Computed values

Mg2LaPN4 (I-42m) was studied in r²SCAN, where its formation energy equals -1.2 eV per atom. Within r²SCAN, AlGa2N3 (Cmc21) is found to have an electronic permittivity by r2SCAN of 4.95. Within HSE, SnIn2ZnO6 (Ibca) is found to have a theoretical band gap of 2.6 eV. Within r²SCAN+rVV10, a B2 IrSc(100) slab (Pm-3m) is found to have a surface energy of 2.6 J/m².